Computed values

With r²SCAN, we obtain for Fe2Ni7 (P-31m) a volume-normalized absorption cross section of a small nanosphere in water (400–700 nm) of 13 μm²/μm³ and a volume-normalized absorption cross section of a small nanosphere in water (700–1350 nm) of 3.8 μm²/μm³. With r²SCAN, we obtain for PtAu5 (Cmmm) a shear modulus of 25.6 GPa, a modulus of elasticity of 73.2 GPa, a negative ratio of transverse to axial strain of 0.43, a crystal density of 19.1 g/cm3, a bulk modulus B of 170 GPa and a universal anisotropy index A^U of 1.1. With r2SCAN+rVV10, we obtain for Cs3Pb2I7 (No. 139) an avg. Bader vol. (Cs) of 44.8 Å3, an avg. Bader vol. (Pb) of 25.3 Å3 and an avg. Bader vol. (I) of 56.4 Å3. With r2SCAN+rVV10, we obtain for C14H16N14Zn (No. 12) a DOS effective mass m_d* of the conduction band of 2.2 m_e, an electron effective density of states (Nc) at 300 K of 8.4e+19 cm⁻³, an E_CB2 − E_CB1 of 0.14 eV, a hole mass of 9.3 m_e, a density-of-states mass m_d* for holes of 10 m_e and a N_v at 300 K of 8.2e+20 cm⁻³. With HSE, we obtain for Cr2MnAl (No. 71) a calculated band gap of 0.0 eV. With r²SCAN, we obtain for Sc2MgZn3 (P-3m1) a ħω_p of 3.48 eV, an rms electron group velocity at E_F of 3.89 ×10⁵ m/s, a λ × ρ_0 of 17.3 ×10⁻¹⁶ Ω m², a minimum unscreened plasma frequency of 3.46 eV, a largest intraband plasma frequency of 3.52 eV and a ρλ product along the best axis of 17.0 ×10⁻¹⁶ Ω m². Calculations on Tl2NiCrF6 (No. 139) with r2SCAN+U yield a Neel temperature of 123 K, a mean-field transition temperature T_MF of 181 K, a paramagnetic Curie–Weiss temperature of -99 K, a spin wave (SW) bandwidth W_SW of 48 meV, a maximum magnon velocity of 8.9 km s⁻¹ and a magnon velocity (minimum) of 6.9 km s⁻¹. Calculations on La2Pt4AgZn3 (P-4m2) with r²SCAN yield a 5d orbital population per La atom (occupied states) of 2.2, a barycentre of the filled part of the La 5d band referenced to the Fermi energy of -2.97 eV, a 4f orbital population per La atom (occupied states) of 0.2, a barycentre of the filled part of the La 4f band referenced to the Fermi energy of -2.35 eV, a 5d orbital population per Pt atom (occupied states) of 9.2 and a barycentre of the filled part of the Pt 5d band referenced to the Fermi energy of -3.24 eV.